Calculated properties

1. single F-for-O substitution in amorphous-phase InGaZnO4: DFT-r2SCAN (remark: a learned potential made the glass; not checked against measurements; a lower hop is often missed; one hop doesn't show how mobile it is; the sites that gave a value needn't be typical) site-to-site standard deviation of the lowest single-hop migration barrier of F in charge state +1 0.49 eV
2. cubic Ir (Fm-3m, #225), cleavage along a (111) plane doped with Be at Ir sites, 3.91 Be per nm² or 1 per 4 primitive cells of the plane, neutral cell, cut between atomic planes 2.22 Å apart: DFT-r2SCAN (remark: this method missed its lab check) relaxed ΔW_sep per Be atom (bulk-to-surface E_seg, negative if embrittling) 0.19 eV, relative change in relaxed work of separation with respect to the pure crystal 2.3 %